Computed values

According to PBEsol, tetragonal Y5PtZn4 [P4/mmm] has a bulk modulus K of 75 GPa.
According to PBEsol, In3Al2N3P2 [Cm] has a bulk modulus K of 111 GPa.